[HSEsol] Ti3W3C2N4 (P3m1), on the lattice of Ti3Cr3C2N4: computed bandgap energy = 0.00 eV
[HSE] rhombohedral ordered Cd0.5Zn0.5Se0.5Te0.5 (R3m): computed bandgap energy = 0.93 eV
[DFT-LDA] Ru3HgC (Pm-3m) (remark: doubtful): mean atomic volume = 13.1 Å^3/atom
[DFT-LDA] monoclinic LiBiZr2O6 (C2/m) (remark: doubtful): harmonic average of the effective mass of holes over crystal directions = 1.950 m_e
[PET-OMat-S (machine-learned potential)] tetragonal W2PtGe5 (P4/mmm): lowest zone-center optical phonon frequency (negative if imaginary) = -74.52 cm⁻¹
[r²SCAN] hexagonal ordered MgCl1.5Br0.5 (P-6m2): m_e* = 0.38 m_e
[SevenNet-0 (machine-learned potential)] cubic K2PbCuCl6 (Fm-3m): lowest zone-center optical phonon frequency (negative if imaginary) = -54.97 cm⁻¹
[PBE+U] CsRbFeO2 (P212121): E_form = -1.45 eV/atom